Sn2TiS6 (R-3) was studied in rVV10, where its elastic tensor component C33 equals 32.56 GPa, its elastic tensor component C44 equals 9.47 GPa and its Voigt-Reuss-Hill Poisson ratio ν_VRH equals 0.285.
CdRuBa2N (P4/mmm) (on the lattice of Ba2RuZnN) was studied in DFT-r2SCAN, where its elastic tensor component C33 equals 273.1 GPa, its elastic tensor component C44 equals 24.66 GPa, its Voigt-Reuss-Hill Poisson ratio ν_VRH equals 0.303, its polycrystalline P-wave velocity equals 4.017 km/s, its polycrystalline transverse sound velocity equals 2.138 km/s and its θD^el equals 242.5 K.